At the DFT code (PBEsol) level, SiO2: α-quartz with 1 F, 2 Ge and 2 O added, and 2 Si removed, in charge state −1, structure 1c4a4f shows an energy relative to the initial configuration of -2.59 eV.
According to r2SCAN+rVV10, rhombohedral In3Te2Se2 (R-3m) has an exfoliation energy (E_exf) of 18.1 meV/Å^2.
According to VASP (PBEsol with hybrid band edges), a crystal of CdTe grown at anion share 0.2 and a temperature of 1000 °C, with phosphorus doping of 10^17.75 per cm³ has a log10 of the p-type carrier density in 1/cm³ of 17.45, a log₁₀ of the concentration of compensating charges in cm⁻³ of 17.29 and a dopant supersaturation of -0.555 eV.
According to r2SCAN, the (0001) surface of Li2TiN2 (P-3m1) has an ionization potential of 2.07 eV.
At the r2SCAN+rVV10, against HSE06's band edges level, interstitial H in SrLuCuSe3 (Cmcm) shows a position of the defect's donor level below E_CBM of 0.75 eV, an acceptor level above the VBM of 1.15 eV and a depth of the defect's deepest level from the nearer band edge of 0.75 eV.
At the r2SCAN+rVV10 level, KPt3Si (Pm-3m) shows a mass density of 11.08 g/cm³, an energy above the lowest-energy combination of other phases of 507 meV/atom, a cohesive energy of 4.84 eV/atom and a DOS at EF of 0.91 per eV per atom.
At the PBE level, ZrAgHg2 (P4/mmm) shows an E_form of -0.03 eV/atom.
At the r2SCAN+rVV10 level, monoclinic Ce2N2Te (C2/m) shows a calculated minimum vertical gap between the valence and conduction bands of 0.76 eV.
At the r2SCAN level, rock salt AgO shows a total magnetic moment per atom of 0.00 μ_B/atom.
At the BEEF-vdW level, the H_i defect in trigonal CaTbAl4 (P-3m1) (remark: 4f moments left out) shows a binding energy of a single interstitial H atom of -0.20 eV, a ΔV_rel(H_i) of 3.5 Å3 and a change in total magnetization of the cell upon insertion of one H atom of 0.00 μ_B.
According to r2SCAN, tetragonal Ca4OF6 (P4_2/nmc) has an E_form of -4.03 eV/atom.
At the DFT code (r2SCAN) level, a layer of In2PAs on −0.4%-strained AlGa3Sb4, starting with the anion plane (remark: positive if it keeps its carrier in the second material) shows a valence band offset of 0.474 eV and a conduction band edge discontinuity at the interface of -0.655 eV.
At the r2SCAN+rVV10 level, hexagonal CsLaO2 (P6_3/mmc) shows a calculated band gap of 3.32 eV.
At the HSE06 level, rhombohedral Y6WO12 (R-3) shows a calculated band gap of 4.56 eV.
According to r2SCAN, BaNd2CoS5 (I4/mcm) (remark: 4f moments left out; the magnetic order is undecided) has a total magnetic moment per atom of 0.33 μ_B/atom.
According to r2SCAN, cubic Zn4P6ON12(310) surface (I-43m) (remark: may be polar) has a surface energy γ of 2.26 J m⁻².
According to r2SCAN, PuFeC2 (Amm2) has an energy above the lowest-energy combination of other phases of 70 meV/atom and a DOS at EF of 0.54 per eV per atom.
At the r2SCAN level, rhombohedral Hf2PS2(0001) surface (R-3m) shows a surface energy γ of 0.04 J m⁻².
According to r2SCAN, In2Mo3O12 (Pbcn) has a total magnetic moment per atom of 0.00 μ_B/atom.
At the r2SCAN level, tetragonal RbBr2F (P4/mmm) shows a mass density of 3.66 g/cm³ and an energy above the lowest-energy combination of other phases of -4 meV/atom.
At the r2SCAN+rVV10 level, the (001) surface of RaNi2Si2 (Cmcm) (another cut, no spin) shows a surface energy γ of 1.13 J m⁻².
According to PBE, orthorhombic CsBa4Pt4Au (Cmc2_1) (no spin) has an average volume per atom of 33.0 Å³ per atom.
According to VASP (PBEsol with hybrid band edges), GaAs with 10% GaP, doped with 10^16.91 cm⁻³ Be, grown at 670 °C with anion share 0.1 has a log10 of the p-type carrier density in 1/cm³ of 16.89, a log₁₀ of the concentration of compensating charges in cm⁻³ of 12.05, a log10 of the solubility limit in cm⁻³ of 19.01 and a dopant supersaturation of -0.785 eV.
According to r2SCAN, orthorhombic Ra2BaZrO5 (Ima2) has a mass density of 7.09 g/cm³, an energy above the lowest-energy combination of other phases of 120 meV/atom and a cohesive energy of 5.80 eV/atom.
At the HSE06 level, trigonal ZnNiF6 (P-31c) shows a calculated band gap of 4.12 eV.
At the r2SCAN level, spinel MgAl2S4 shows a total magnetic moment per atom of 0.00 μ_B/atom.
At the HSE06 level, TlYO2Br2 (P21/m) shows a calculated band gap of 2.89 eV.
At the r2SCAN level, LuRhPd2 (P4/mmm) shows a calculated band gap of 0.00 eV.
According to our DFT code (PBE) with saddles, 0.105% Zr-doped Cu with 120 nm grains and Σ5(310) GBs has a QGB (host metal, covered boundary) of 1.35 eV, an intragranular solute content Xg of 0.009 at%, a segregation energy E_seg of -1.63 eV and a log10(lifetime in hrs) of 6.38.
According to r2SCAN+rVV10, tetragonal Hf3VGeBi (P4/nmm) has a total magnetic moment per atom of 0.00 μ_B/atom.
According to r2SCAN, Heusler Ni2MnSn has a mass density of 8.86 g/cm³, a cohesive energy of 4.19 eV/atom and a DOS at EF of 0.50 per eV per atom.
At the r2SCAN level, monoclinic Li3ZnGaS4 (Pc) shows an E_form of -1.21 eV/atom.